{"compound": "ordered Si0.5Ge0.5", "space_group": "P3m1", "method": "GFN1-xTB (tight binding)", "cell volume per atom [Å³/atom]": 23.1}
{"compound": "Li2VS2", "space_group": "P-4m2", "method": "DFT-PBE", "magnetic moment per atom [μ_B/atom]": 0.60}
{"compound": "ordered Sn0.5Si0.5O2", "space_group": "Cmmm", "system": "-3% (001) biaxial strain, out-of-plane dimension fixed", "method": "GW (G0W0 from PBEsol)", "calculated smallest direct gap [eV]": 5.162}
{"compound": "ordered ZrGe0.5Si0.5O4", "space_group": "I-4", "method": "rigid-ion Morse (force field)", "cell volume per atom [Å³/atom]": 10.2}